DFT results

Task: estimate the r²SCAN+rVV10 result for K3Sc2UTe6 in C2/m, No. 12.
Answer: electron density-of-states effective mass 1.3 m_0, conduction-band effective DOS at 300 K 3.9e+19 cm⁻³, energy distance to the next-lowest conduction band with the same spin orientation 0.01 eV, valence-band hole effective mass 18 m_0, hole DOS effective mass 11 m_0 and 300 K effective density of valence-band states N$_{V}$ 8.7e+20 cm⁻³

Task: estimate the r2SCAN result for Sr$_{2}$AgCuS$_{2}$F$_{2}$ in P$\bar{4}$m2.
Answer: electron density-of-states effective mass 0.39 m_0, conduction-band effective DOS at 300 K 6e+18 cm⁻³, energy distance from the lowest conduction band to the next 1.65 eV, valence-band hole effective mass 1.5 m_0, hole DOS effective mass 4.6 m_0 and 300 K effective density of valence-band states N$_{V}$ 2.5e+20 cm⁻³

Task: estimate the r²SCAN+U+rVV10 result for CsCoMnCl$_{6}$ in C2.
Answer: electron density-of-states effective mass 7.3 m_0, conduction-band effective DOS at 300 K 4.9e+20 cm⁻³, energy distance to the next-lowest conduction band with the same spin orientation 2.27 eV, valence-band hole effective mass 24 m_0, hole DOS effective mass 10 m_0 and 300 K effective density of valence-band states N$_{V}$ 8e+20 cm⁻³

Task: estimate the r²SCAN+rVV10 result for RbCa$_{2}$Br$_{5}$ in Immm.
Answer: electron density-of-states effective mass 0.93 m_0, conduction-band effective DOS at 300 K 2.2e+19 cm⁻³, energy distance from the lowest conduction band to the next 0.19 eV, valence-band hole effective mass 6.3 m_0, hole DOS effective mass 8.3 m_0 and 300 K effective density of valence-band states N$_{V}$ 6e+20 cm⁻³

Q: What does r2SCAN give for BaAgF$_{6}$ in P$\bar{1}$?
A: The electron density-of-states effective mass is 9.7 m_0, the conduction-band effective DOS at 300 K is 7.6e+20 cm⁻³, the energy distance to the next-lowest conduction band with the same spin orientation is 0.29 eV, the valence-band hole effective mass is 25 m_0, the hole DOS effective mass is 21 m_0 and the 300 K effective density of valence-band states N$_{V}$ is 2.4e+21 cm⁻³.

Task: estimate the r2SCAN result for Rb$_{2}$Al$_{2}$As$_{2}$O$_{7}$ in P$\bar{3}$m1.
Answer: electron density-of-states effective mass 1.6 m_0, conduction-band effective DOS at 300 K 5.1e+19 cm⁻³, energy distance from the lowest conduction band to the next 0.80 eV, valence-band hole effective mass 8.1 m_0, hole DOS effective mass 19 m_0 and 300 K effective density of valence-band states N$_{V}$ 2.1e+21 cm⁻³

Task: estimate the r²SCAN+U result for CeNiUO$_{6}$ in P$\bar{3}$1c.
Answer: electron density-of-states effective mass 42 m_0, conduction-band effective DOS at 300 K 6.8e+21 cm⁻³, energy distance to the next-lowest conduction band with the same spin orientation 0.00 eV, energy of the opposite-spin conduction band minimum above the CBM 0.04 eV, valence-band hole effective mass 7.1 m_0 and hole DOS effective mass 9.8 m_0

Q: What does r2SCAN give for ZnMnCr$_{4}$S$_{8}$ in F$\bar{4}$3m?
A: The electron density-of-states effective mass is 0.22 m_0, the conduction-band effective DOS at 300 K is 2.6e+18 cm⁻³, the energy distance to the next-lowest conduction band with the same spin orientation is 0.37 eV, the energy of the opposite-spin conduction band minimum above the CBM is 0.23 eV, the valence-band hole effective mass is 0.73 m_0 and the hole DOS effective mass is 1.2 m_0.

Task: estimate the r²SCAN+rVV10 result for KAuNpSe$_{3}$ in Cmcm.
Answer: electron density-of-states effective mass 6.8 m_0, conduction-band effective DOS at 300 K 4.4e+20 cm⁻³, energy distance to the next-lowest conduction band with the same spin orientation 0.00 eV, energy of the opposite-spin conduction band minimum above the CBM 0.86 eV, valence-band hole effective mass 1.0 m_0 and hole DOS effective mass 1.9 m_0

Task: estimate the r2SCAN result for FrTmO$_{2}$ in P6$_{3}$/mmc.
Answer: electron density-of-states effective mass 1.1 m_0, conduction-band effective DOS at 300 K 2.9e+19 cm⁻³, energy distance from the lowest conduction band to the next 0.28 eV, valence-band hole effective mass 1.2 m_0, hole DOS effective mass 1.4 m_0 and 300 K effective density of valence-band states N$_{V}$ 4.4e+19 cm⁻³

Task: estimate the r2SCAN result for MgB7 in Imma.
Answer: electron density-of-states effective mass 2.2 m_0, conduction-band effective DOS at 300 K 8.1e+19 cm⁻³, energy distance from the lowest conduction band to the next 0.60 eV, valence-band hole effective mass 1.0 m_0, hole DOS effective mass 2.2 m_0 and 300 K effective density of valence-band states N$_{V}$ 8.4e+19 cm⁻³

Task: estimate the r²SCAN+rVV10 result for Na3TeCl7 in Cm.
Answer: electron density-of-states effective mass 3.6 m_0, conduction-band effective DOS at 300 K 1.7e+20 cm⁻³, energy distance from the lowest conduction band to the next 0.10 eV, valence-band hole effective mass 4.8 m_0, hole DOS effective mass 6.8 m_0 and 300 K effective density of valence-band states N$_{V}$ 4.5e+20 cm⁻³

Q: What does r2SCAN give for Cr$_{2}$ZrO$_{8}$ in Pmn2$_{1}$?
A: The electron density-of-states effective mass is 4.3 m_0, the conduction-band effective DOS at 300 K is 2.3e+20 cm⁻³, the energy distance from the lowest conduction band to the next is 0.00 eV, the valence-band hole effective mass is 5.4 m_0, the hole DOS effective mass is 6.8 m_0 and the 300 K effective density of valence-band states N$_{V}$ is 4.5e+20 cm⁻³.

Q: What does r²SCAN+rVV10 give for C$_{18}$H$_{14}$F$_{4}$N$_{2}$O$_{2}$ in P$\bar{1}$?
A: The electron density-of-states effective mass is 6.6 m_0, the conduction-band effective DOS at 300 K is 4.2e+20 cm⁻³, the energy distance from the lowest conduction band to the next is 0.20 eV, the valence-band hole effective mass is 15 m_0, the hole DOS effective mass is 13 m_0 and the 300 K effective density of valence-band states N$_{V}$ is 1.1e+21 cm⁻³.

Q: What does r²SCAN+U give for AgPdCrO$_{4}$ in Imma?
A: The electron density-of-states effective mass is 3.3 m_0, the conduction-band effective DOS at 300 K is 1.5e+20 cm⁻³, the energy distance to the next-lowest conduction band with the same spin orientation is 0.00 eV, the valence-band hole effective mass is 5.6 m_0, the hole DOS effective mass is 7.3 m_0 and the 300 K effective density of valence-band states N$_{V}$ is 5e+20 cm⁻³.

Task: estimate the r2SCAN result for CsPaV$_{2}$O$_{7}$ in P4/mmm.
Answer: electron density-of-states effective mass 9.1 m_0, conduction-band effective DOS at 300 K 6.9e+20 cm⁻³, energy distance to the next-lowest conduction band with the same spin orientation 0.00 eV, valence-band hole effective mass 8.4 m_0, hole DOS effective mass 19 m_0 and 300 K effective density of valence-band states N$_{V}$ 2.2e+21 cm⁻³

Q: What does r²SCAN+rVV10 give for C3H10HgI3N in P21/c?
A: The electron density-of-states effective mass is 0.62 m_0, the conduction-band effective DOS at 300 K is 1.2e+19 cm⁻³, the energy distance from the lowest conduction band to the next is 0.07 eV, the valence-band hole effective mass is 5.2 m_0, the hole DOS effective mass is 6.6 m_0 and the 300 K effective density of valence-band states N$_{V}$ is 4.3e+20 cm⁻³.

Q: What does r²SCAN+rVV10 give for Cs$_{6}$SrCl$_{8}$ in R$\bar{3}$?
A: The electron density-of-states effective mass is 0.49 m_0, the conduction-band effective DOS at 300 K is 8.5e+18 cm⁻³, the energy distance from the lowest conduction band to the next is 0.86 eV, the valence-band hole effective mass is 13 m_0, the hole DOS effective mass is 14 m_0 and the 300 K effective density of valence-band states N$_{V}$ is 1.3e+21 cm⁻³.

Q: What does r²SCAN+rVV10 give for As$_{2}$SeS$_{2}$ in R$\bar{3}$m?
A: The electron density-of-states effective mass is 0.69 m_0, the conduction-band effective DOS at 300 K is 1.4e+19 cm⁻³, the energy distance from the lowest conduction band to the next is 0.19 eV, the valence-band hole effective mass is 0.56 m_0, the hole DOS effective mass is 2.4 m_0 and the 300 K effective density of valence-band states N$_{V}$ is 9.5e+19 cm⁻³.

Task: estimate the r²SCAN+U result for RbK2UF6 in R3, No. 146.
Answer: electron density-of-states effective mass 0.39 m_0, conduction-band effective DOS at 300 K 6.2e+18 cm⁻³, energy distance to the next-lowest conduction band with the same spin orientation 1.88 eV, energy of the opposite-spin conduction band minimum above the CBM 0.09 eV, hole DOS effective mass 45 m_0 and 300 K effective density of valence-band states N$_{V}$ 7.5e+21 cm⁻³

Task: estimate the r²SCAN+rVV10 result for Rb$_{2}$Er$_{2}$HfTe$_{6}$ in C2/m.
Answer: electron density-of-states effective mass 1.2 m_0, conduction-band effective DOS at 300 K 3.2e+19 cm⁻³, energy distance from the lowest conduction band to the next 0.22 eV, valence-band hole effective mass 0.44 m_0, hole DOS effective mass 1.0 m_0 and 300 K effective density of valence-band states N$_{V}$ 2.7e+19 cm⁻³

Task: estimate the r²SCAN+rVV10 result for RbAgTmCl5 in C2/c.
Answer: electron density-of-states effective mass 0.54 m_0, conduction-band effective DOS at 300 K 9.9e+18 cm⁻³, energy distance from the lowest conduction band to the next 0.50 eV, valence-band hole effective mass 3.1 m_0, hole DOS effective mass 2.5 m_0 and 300 K effective density of valence-band states N$_{V}$ 1e+20 cm⁻³

Q: What does r2SCAN give for KSrBiHfO$_{6}$ in F$\bar{4}$3m?
A: The electron density-of-states effective mass is 0.78 m_0, the conduction-band effective DOS at 300 K is 1.7e+19 cm⁻³, the energy distance from the lowest conduction band to the next is 4.08 eV, the valence-band hole effective mass is 2.1 m_0, the hole DOS effective mass is 7.1 m_0 and the 300 K effective density of valence-band states N$_{V}$ is 4.8e+20 cm⁻³.

Q: What does r2SCAN give for Rb$_{2}$BeF$_{4}$ in Pnma?
A: The electron density-of-states effective mass is 0.51 m_0, the conduction-band effective DOS at 300 K is 9.1e+18 cm⁻³, the energy distance from the lowest conduction band to the next is 1.45 eV, the valence-band hole effective mass is 22 m_0, the hole DOS effective mass is 18 m_0 and the 300 K effective density of valence-band states N$_{V}$ is 2e+21 cm⁻³.

Task: estimate the r²SCAN+U result for Cs$_{3}$ThU$_{2}$O$_{9}$ in P3m1.
Answer: electron density-of-states effective mass 24 m_0, conduction-band effective DOS at 300 K 3e+21 cm⁻³, energy distance to the next-lowest conduction band with the same spin orientation 0.43 eV, energy of the opposite-spin conduction band minimum above the CBM 0.03 eV, hole DOS effective mass 20 m_0 and 300 K effective density of valence-band states N$_{V}$ 2.2e+21 cm⁻³

Q: What does r²SCAN+U give for NiTiO$_{3}$ in P1?
A: The electron density-of-states effective mass is 9.5 m_0, the conduction-band effective DOS at 300 K is 7.4e+20 cm⁻³, the energy distance to the next-lowest conduction band with the same spin orientation is 0.06 eV, the energy of the opposite-spin conduction band minimum above the CBM is 0.03 eV, the valence-band hole effective mass is 6.5 m_0 and the hole DOS effective mass is 6.1 m_0.

Q: What does r²SCAN+rVV10 give for SrCaAuAs in F$\bar{4}$3m?
A: The electron density-of-states effective mass is 1.2 m_0, the conduction-band effective DOS at 300 K is 3.4e+19 cm⁻³, the energy distance from the lowest conduction band to the next is 1.17 eV, the valence-band hole effective mass is 0.17 m_0, the hole DOS effective mass is 0.68 m_0 and the 300 K effective density of valence-band states N$_{V}$ is 1.4e+19 cm⁻³.

Q: What does r2SCAN give for Pd2MoO6 in P42/mnm?
A: The electron density-of-states effective mass is 1.4 m_0, the conduction-band effective DOS at 300 K is 4.3e+19 cm⁻³, the energy distance to the next-lowest conduction band with the same spin orientation is 0.20 eV, the valence-band hole effective mass is 2.1 m_0, the hole DOS effective mass is 7.2 m_0 and the 300 K effective density of valence-band states N$_{V}$ is 4.9e+20 cm⁻³.

Q: What does r²SCAN+rVV10 give for Rb$_{4}$CuAgP$_{2}$ in C2/m?
A: The electron density-of-states effective mass is 0.48 m_0, the conduction-band effective DOS at 300 K is 8.5e+18 cm⁻³, the energy distance from the lowest conduction band to the next is 0.30 eV, the valence-band hole effective mass is 3.2 m_0, the hole DOS effective mass is 2.7 m_0 and the 300 K effective density of valence-band states N$_{V}$ is 1.1e+20 cm⁻³.

Task: estimate the r2SCAN result for KLiHg$_{2}$F$_{8}$ in P$\bar{1}$.
Answer: electron density-of-states effective mass 23 m_0, conduction-band effective DOS at 300 K 2.8e+21 cm⁻³, energy distance to the next-lowest conduction band with the same spin orientation 0.00 eV, valence-band hole effective mass 37 m_0, hole DOS effective mass 29 m_0 and 300 K effective density of valence-band states N$_{V}$ 3.9e+21 cm⁻³

Task: estimate the r2SCAN result for NaNd2IrO6 in P21/c.
Answer: electron density-of-states effective mass 7.2 m_0, conduction-band effective DOS at 300 K 4.8e+20 cm⁻³, energy distance to the next-lowest conduction band with the same spin orientation 0.00 eV, valence-band hole effective mass 10 m_0, hole DOS effective mass 7.8 m_0 and 300 K effective density of valence-band states N$_{V}$ 5.4e+20 cm⁻³

Task: estimate the r²SCAN+U+rVV10 result for MoF$_{5}$ in Pbcm.
Answer: electron density-of-states effective mass 24 m_0, conduction-band effective DOS at 300 K 2.9e+21 cm⁻³, energy distance to the next-lowest conduction band with the same spin orientation 0.00 eV, valence-band hole effective mass 18 m_0, hole DOS effective mass 23 m_0 and 300 K effective density of valence-band states N$_{V}$ 2.8e+21 cm⁻³